baddeleyite-type HfO2, complex of a barium-for-hafnium substitution and an indium-for-hafnium substitution (BaHf–InHf) by PBE0 => pair binding energy (Ba_{Hf}^{2-} + In_{Hf}^{-} → (Ba_{Hf}–In_{Hf})^{3-}, positive if bound) -0.11 eV